Simulation summary

D022 ZrAl3 (space group I4/mmm), Ga substituting for Al (site 2 of 2), 1 in 27 | GGA-PBE | mean density of states in a window of roughly ±0.4 eV centred on E<sub>F</sub>: 0.358 states/eV per atom
ZrTi3N4 (space group Pm-3m), neutral Ti vacancy, 32-atom cell | GGA-PBEsol | mean density of states in a window of roughly ±0.4 eV centred on E<sub>F</sub>: 0.406 states/eV per atom
monoclinic NaMgBO<sub>3</sub> (space group #15) | HSE06@PBE | theoretical largest spacing between adjacent energy levels near the Fermi level: 5.717 eV | theoretical energy of the lowest unoccupied state relative to the highest occupied state: 5.717 eV
matlockite-type SrFBr (space group P4/nmm), (100) surface, 10.5 Å film | HSE06@PBE | theoretical lowest direct bandgap: 5.334 eV
W2MoSi6 (space group C222), Ta substituting for W, 1 in 8 | GGA-PBEsol | unit cell dimension a: 4.599 Å | lattice parameter b: 7.983 Å | cell length c: 6.572 Å | mean dopant-site bond length (CN = 10): 2.632 Å | relative variation of the volume per atom: 0.559 %
BaSr3Ag8As8 (space group I4/mmm) | GGA-PBE | ΔH<sub>f</sub>: -0.47 eV/atom
rhombohedral Cd<sub>2</sub>Zn<sub>3</sub>S<sub>5</sub> (11-20) (space group #160), film 7.8 angstroms in thickness | AM05 | surface energy σ: 0.38 J/m²
TaWSe<sub>4</sub>, freestanding sheet | r²SCAN+rVV10 | WF: 5.50 eV
Sb4SeTe5 (space group P2/m), sheet, 1 layer | HSEsol | theoretical band-gap energy: 0.90 eV
hexagonal KMg<sub>4</sub>AsO<sub>3</sub> (space group #187) | MS2 (remark: doubtful: it includes the strain energy of another functional's geometry) | ΔH<sub>f</sub>: -1.69 eV/atom
monoclinic HfTaSe<sub>3</sub>Te (space group #6), Y at the Hf position (next to 6 Se), 12.5% Y-doped | r²SCAN+D3(BJ) | mean dopant-site bond length (CN = 6): 2.792 Å
TaAs2 (space group C2/m) | GGA-PBEsol | cell volume per atom: 17.7 A^3/atom
monoclinic CoNiGeSi (space group #4) | PET-OMat-S (machine-learned potential) | Hill shear modulus: 67.34 GPa | Hill Young's modulus E<sub>H</sub>: 178.8 GPa
LaNi2Ge2 (space group I4/mmm), neutral La vacancy, 25-atom cell, from the pure elements | r²SCAN (remark: doubtful: it includes the strain energy of another functional's geometry) | formation enthalpy: 4.50 eV
orthorhombic SrSbBr (100) (space group #43), film 3.7 angstroms in thickness | GGA-PBEsol (remark: doubtful: the cells may differ in a second way, such as a distortion that only some of them made, so their differences needn't come from the stated change) | ionization potential (IP): 4.52 eV
Zr2N (space group P42/mnm), (100) surface, 5.4 Å film | GGA-PBEsol | mean density of states in a window of roughly ±0.2 eV centred on E<sub>F</sub>: 1.297 states/eV per atom
W3VS4Se4 (space group P-6m2) | DFT-LDA (remark: doubtful) | ΔH<sub>f</sub>: -0.83 eV/atom
trigonal In<sub>2</sub>CS (space group #156) | GGA-PBEsol (remark: doubtful) | Hill shear modulus: 31.20 GPa | Hill Young's modulus E<sub>H</sub>: 82.02 GPa | second-order elastic constant C<sub>11</sub>: 135.1 GPa | second-order elastic constant C<sub>12</sub>: 61.98 GPa | second-order elastic constant C<sub>13</sub>: 33.26 GPa | second-order elastic constant C<sub>33</sub>: 137.1 GPa
tetragonal LaCo<sub>2</sub>B<sub>2</sub> (space group #139) | GGA-PBEsol | unit cell dimension a: 3.565 Å | cell length c: 10.13 Å | density: 7.183 g/cm3 | avg. NN distance r<sub>NN</sub>: 2.187 Å | shortest interatomic distance: 1.977 Å; vs lab value: a = 3.617 Å (298 K)
tetragonal LiSbO<sub>2</sub> (space group #99), freestanding sheet, 1-layer-thick film | HSE06@PBE | theoretical band-gap energy: 3.19 eV
rhombohedral SrPbTe<sub>2</sub> (11-20) (space group #166), film 7.1 angstroms in thickness | GGA-PBE | avg. NN distance r<sub>NN</sub>: 3.252 Å | vertical distance between the film's topmost and bottommost nuclei: 4.692 Å | shortest interatomic distance: 3.134 Å
trigonal Mg<sub>2</sub>Br<sub>3</sub>I (space group #156) | PBE+D3(BJ) | unit cell dimension a: 3.905 Å | cell length c: 12.80 Å
anti-ThCr2Si2-type La<sub>2</sub>BiO<sub>2</sub> (100), film 6.1 angstroms in thickness | GGA-PBE (remark: doubtful) | mean density of states in a window of roughly ±0.2 eV centred on E<sub>F</sub>: 0.234 states/eV per atom
triclinic Hf<sub>2</sub>SiGeO<sub>8</sub> (space group #2) | GGA-PBEsol | m<sub>e</sub>*: 0.73 m₀